First-principles data

r2SCAN meta-GGA predicts that SrCuP [#187] has an elastic constant C33 of 122.7 GPa, an elastic constant C44 of 38.83 GPa, a Poisson's ratio (Hill average) of 0.221, a longitudinal speed of sound in a polycrystal of 5.334 km/s, a transverse speed of sound in a polycrystal of 3.191 km/s and an elastic Debye temperature of 382.6 K.
r2SCAN meta-GGA gives ordered RbSr$_{0.5}$Ca$_{0.5}$As [#115] an elastic constant C33 of 35.41 GPa, an elastic constant C44 of 5.17 GPa, a Poisson's ratio (Hill average) of 0.301, a longitudinal speed of sound in a polycrystal of 3.208 km/s, a transverse speed of sound in a polycrystal of 1.711 km/s and an elastic Debye temperature of 170.1 K.
r2SCAN+rVV10 gives HfNbSeSTe2 [P3m1] (2 + 2 superlattice) an elastic constant C33 of 39.77 GPa, an elastic constant C44 of 12.91 GPa and a Poisson's ratio (Hill average) of 0.218.